tetragonal Fe$_{3}$PtNi$_{2}$ (P4/mmm, No. 123), (110)-oriented surface, slab thickness = 7.3 Å by DFT-HSE06 -> work function φ 4.55 eV
perovskite strontium hafnium sulfide, K substitutional on Sr, site fraction 1/8 by DFT (LDA) -> calculated widest band gap in the vicinity of the Fermi level 1.344 eV, calculated energy gap between occupied and unoccupied states 0.000 eV